GaTi6BSb (P-6), V_Ti⁰ center (14-fold site), cell size N_atoms = 27
functional: GGA-PBE
maximum atomic displacement in the host lattice: 0.140 Å

zinc blende aluminium phosphide, V_P⁰ center, cell size N_atoms = 54
functional: LDA
remark: doubtful: the moment doesn't fit the electron count, so bands are partly filled on this k-mesh
total magnetization of the cell: 0.750 μ_B
maximum local spin moment: 0.105 μ_B

silicon carbide (P-6m2), (11-20) face, film thickness 7.7 Å
functional: PET-OMat-S (machine-learned potential)
surface energy γ: 2.08 J m-2
experiment: SiC (hexagonal, P63mc): mean surface energy = 3 J/m²

ordered As2Se1.5S1.5, free-standing 2D crystal
functional: MACE-MPA-0 (machine-learned potential)
E_mix (reference: As2Se3 and As2S3 sheets of the same type): 7.631 meV per atom

indium gallium selenide In2GaSe3 (Cm), free-standing 2D crystal, 1 monolayer
functional: PBE+D3(BJ)
CBM depth below vacuum: 4.25 eV

tantalum molybdenum sulfide TaMoS4 (P-6m2), Mo_Ta⁰ center, cell size N_atoms = 24
functional: LDA
electronic DOS in a window of about ±0.4 eV centered on the Fermi energy: 0.286 states/eV per atom

sodium silver fluoride Na3Ag2F5 (Immm), (010) face, film thickness 7.3 Å
functional: GGA-PBE
valence band maximum below the vacuum level: 5.06 eV

strontium gold silicide SrAuSi3 (I4mm), As_Si center (5-fold site), substituted fraction x = 1/15
functional: r2SCAN+D3(BJ)
electronic DOS in a window of about ±0.4 eV centered on the Fermi energy: 0.247 states/eV per atom